DFT results

Task: estimate the PBEsol result for neutral V(Ag) in Ag1 Mg1 Y2 (Fm-3m, #225) (supercell size: 32 atoms, reference: pure elements).
Answer: E_f 1.93 eV

Task: estimate the PBEsol+DMFT result for the (001) surface plane of namansilite (NaMnSi₂O₆) (10.4 Å thin film).
Answer: maximum long-time d-shell magnetic moment in the paramagnetic phase 3.927 Bohr magnetons and largest unscreened (instantaneous) d-shell local moment 4.007 Bohr magnetons

Q: What does r2SCAN give for neutral Y(Zn) in Au1 Y2 Zn1 (P4/mmm, #123) (32-site supercell)?
A: The average outward displacement of the defect's nearest neighbors is 0.162 Å and the max. displacement of host atoms is 0.207 Å.

Q: What does r2SCAN give for neutral Tiᵢ in N1 Ti3 (R-3c, #167) (32-site supercell) (remark: doubtful: the result may have an error that comes from the set-up or the analysis)?
A: The max. displacement of host atoms is 1.698 Å.

Task: estimate the vdW-DF3-opt1 result for Cs1 I6 Nb1 Rb1 (F-43m, #216).
Answer: electronic density of states near the Fermi level (within about 0.4 eV) 0.719 states/eV per atom

Task: estimate the r2SCAN result for Ge(Si) (next to 6 Fe, 1 Ir and 6 Si) in Fe3 Ir1 Si4 (R3, #146) (1-in-16 replacement) (remark: doubtful: the cells may differ in a second way, such as a distortion that only some of them made, so their differences needn't come from the stated change).
Answer: avg. dopant–NN distance (13 neighbors) 2.660 Å

Task: estimate the r2SCAN result for Fe2 Nb1 O9 Sr3 (P-3m1, #164).
Answer: lattice constant a 5.544 Å and c 6.817 Å

Task: estimate the r2SCAN result for Ge3 Ni4 Si1 Zr3 (Imm2, #44).
Answer: mass per unit volume 7.703 g/cm³, avg. NN distance r_NN 2.472 Å, lattice constant a 3.907 Å, lattice parameter b 12.88 Å, c 6.462 Å and average distance between Ge and its 6 nearest neighbours 2.477 Å